| Crystal | Space group | Case | measured | Theory | Remark | Result |
|---|---|---|---|---|---|---|
| SrPdIn | P-62m, no. 189 | - | - | PET-MAD-S 1.6 (machine-learned potential) | - | lowest Γ-point phonon frequency excluding acoustic modes (imaginary reported as negative) 57.82 cm^-1 |
| In3N2P | Cmc21, no. 36 | Cd replacing In (site 3 of 3), 1/12 substitution | - | OFR2 | doubtful: it includes the strain energy of another functional's geometry | substitution energy 1.08 eV |
| D019 MoCo3 | P63/mmc | Ga substituting for Co, 1 in 18 | - | PET-OMat-S (machine-learned potential) | - | substitution energy 0.20 eV |
| In4GaN5 | Imm2, no. 44 | neutral native In interstitial, 30-atom supercell, elemental reference states | - | GAM | doubtful: it includes the strain energy of another functional's geometry | formation energy E_f 7.29 eV |
| LaPdIn | P-62m | - | - | DFT (PBEsol) | - | density of electronic states g(E) within roughly 0.2 eV on either side of the Fermi level 0.795 states/eV per atom |
| La3Rh2In3(010) surface | C2/m, no. 12 | 4.8 Å thick film | - | HSEsol | - | calculated electronic band gap 0.00 eV |
| ZrZn3 | P63/mmc, no. 194 | neutral Zn on the Zr site, 24-atom host supercell | - | M06-SX | - | density of electronic states g(E) within roughly 0.4 eV on either side of the Fermi level 0.284 states/eV per atom |
| Ba2AuCuAs2(11-20) surface | P-6m2, no. 187 | 8.8 Å thick film | - | HSE06 hybrid DFT | - | ionization potential 3.52 eV |
| Ni2B | Fm-3m, no. 225 | neutral vacant Ni site, 24-atom cell, B-rich growth conditions | - | HSE06 hybrid DFT | doubtful: it includes the strain energy of another functional's geometry | formation energy E_f 1.40 eV |
| In2NAs | P1, no. 1 | neutral native As interstitial, 24-atom supercell, elemental reference states | - | r2SCAN meta-GGA | doubtful | formation energy E_f 2.51 eV |
| VO2(100) surface | Cmcm, no. 63 | 8.4 Å thick film | VO2 (P21/c): work function = 4.81 eV | DFT (PBEsol) | - | work function 5.23 eV |
| La2Pd2In | P4/mbm, no. 127 | Ag replacing Pd, 1/12 substitution | - | DFT-LDA | - | density of electronic states g(E) within roughly 0.4 eV on either side of the Fermi level 0.690 states/eV per atom |
| In3Al2As5 | C2/m | - | - | r2SCAN meta-GGA | - | lattice constant a 13.02 Å; unit cell dimension b 3.881 Å; cell parameter along the c axis 9.655 Å; ρ_calc 6.090 g/cm³; mean nearest-neighbor separation 2.692 Å; lattice parameter β (conventional cell) 120.2 deg |
| Pb3CdSnTe5 | Cm, no. 8 | Bi replacing Pb (site 2 of 3), 1/9 substitution | - | HSE06 hybrid DFT | - | calculated largest Eg near the Fermi energy 0.598 eV; calculated ε(lowest unoccupied) − ε(highest occupied) 0.000 eV |
| Pt4GeSi | P4/mmm, no. 123 | neutral Pt on the Ge site, 24-atom supercell, elemental reference states | - | r2SCAN meta-GGA | - | formation energy E_f 2.20 eV |
| PbCd3Se4 | Cm, no. 8 | - | - | PET-MAD-S 1.6 (machine-learned potential) | - | G_Hill 10.86 GPa; VRH Young's modulus 29.12 GPa; highest Γ-point phonon frequency of the simulation cell 192.6 cm^-1; νH 0.341; polycrystalline P-wave velocity 2.721 km s⁻¹; S-wave velocity of the polycrystalline material 1.336 km s⁻¹ |